Computed values

Within PBEsol, the (100) face of NpAsS (P4/nmm) (slab thickness = 7.6 Å) (remark: doubtful) is found to have a density of states within about 0.2 eV of the Fermi level of 2.003 states/eV per atom. Within PBEsol, the (101) face of Au4Cu (I4/mmm) (slab thickness = 5.7 Å) is found to have a surface energy of 1.06 J/m2. In experiments on Cu0.2Au0.8 (alloy), the mean surface energy is 1.14 J/m² (1123 K). UBC (Cmcm) was studied in PBEsol+SOC, where its density of states within about 0.4 eV of the Fermi level equals 1.383 states/eV per atom. Within HSE06, a neutral indium monovacancy (V(In)) in In2Se (P63/mmc) (supercell of 24 atoms) is found to have a density of states within about 0.4 eV of the Fermi level of 0.174 states/eV per atom.